formula & symmetry & case & functional & remark & result \\
\hline
AgHg2AlS4 & Ama2 & - & HSE06 hybrid DFT & - & crystallographic density D$_{x}$ 5.754 g/cm3; mean nearest-neighbour (NN) spacing 2.383 Å; unit-cell parameter a 7.887 Å; cell parameter along the b axis 7.968 Å; c lattice constant 12.20 Å; average bond length from Hg to its 4 closest atoms 2.583 Å \\
trigonal ordered PtS$_{0.2}$Se$_{1.8}$ & P3m1 & neutral Se vacancy (site 7 of 9), calculated in a cell of 45 atoms & r2SCAN+D3(BJ) & - & electronic DOS in a window of about ±0.4 eV centered on the Fermi energy 0.238 states/eV per atom \\
tetragonal Ti$_{2}$CrCo & P4/mmm & (1 1 0) slab, slab thickness = 4.2 Å & HSE06 hybrid DFT & - & computed E$_{gap}$ 0.00 eV \\
monoclinic HfTeSe$_{4}$ & C2/m & - & rVV10 & - & effective mass of electrons 0.11 m_e \\
Pd2AgSn4 & R-3m & - & GGA-PBEsol & doubtful & electronic DOS in a window of about ±0.2 eV centered on the Fermi energy 0.365 states/eV per atom \\
WMoIrAg & Pmm2 & (010) surface, 20.2 Å film & GGA-PBEsol & - & electronic DOS in a window of about ±0.2 eV centered on the Fermi energy 0.764 states/eV per atom \\
trigonal Hf$_{2}$TiC$_{3}$ & P-3m1 & B atom occupying a C lattice site (site 3 of 4), substituted fraction x = 1/24 & HSE06 hybrid DFT & - & electronic DOS in a window of about ±0.4 eV centered on the Fermi energy 0.119 states/eV per atom \\
orthorhombic Y$_{3}$AlN & Cmcm & (1 1 0) slab, slab thickness = 6.8 Å & r2SCAN+SOC & doubtful: it includes the strain energy of another functional's geometry & E$_{surf}$ 1.13 J m-2 \\
trigonal SrCaAu$_{2}$Sn$_{2}$ & P-3m1 & - & PET-OMat-S (machine-learned potential) & - & lowest optical-branch frequency at the BZ center (negative for an imaginary mode) 27.68 cm⁻¹ \\
tetragonal Fe$_{5}$Co$_{4}$Ni & P4/m & - & SevenNet-0 (machine-learned potential) & doubtful: it relaxed to a cell whose proportions differ from the given one's by over 8% & E$_{form}$ -0.05 eV per atom \\
tetragonal Ca$_{3}$Ag$_{2}$ & P4/mbm & (1 0 0) slab, slab thickness = 4.0 Å & GGA-PBEsol & doubtful & electronic DOS in a window of about ±0.2 eV centered on the Fermi energy 0.924 states/eV per atom \\
WC-type niobium nitride & P-6m2 & Y atom occupying a Nb lattice site, substituted fraction x = 1/18 & MACE-MPA-0 (machine-learned potential) & - & substitutional energy 0.78 eV \\
triclinic Rh$_{2}$Pd$_{13}$ & P-1 & - & GGA-PBEsol & - & magnetic moment per atom 0.05 μ_B/atom \\
Ta$_{4}$VMo & - & (110)-oriented film, approximately 9 Å thick & GGA-PBEsol & - & unit-cell parameter a 4.515 Å; cell parameter along the b axis 9.683 Å; mean nearest-neighbour (NN) spacing 2.636 Å; vertical height h between the lowest and highest atoms 6.678 Å \\
Ba2Ga3Sn5 & C222 & Pb substituting for Sn (site 1 of 4), 1 in 15 & HSEsol & - & electronic DOS in a window of about ±0.4 eV centered on the Fermi energy 0.341 states/eV per atom \\
tetragonal ordered Hf$_{0.5}$Ti$_{0.5}$Ag & P4mm & - & r2SCAN-L & - & electronic DOS in a window of about ±0.2 eV centered on the Fermi energy 0.590 states/eV per atom; mean magnitude of the group velocity on the Fermi surface 3.865 10⁵ m/s \\